DFT results

With DFT-PBEsol, we obtain for cubic Zr<sub>2</sub>MoPd (Fm-3m) (remark: without LO-TO splitting) a highest Γ-point phonon frequency of 201 1/cm.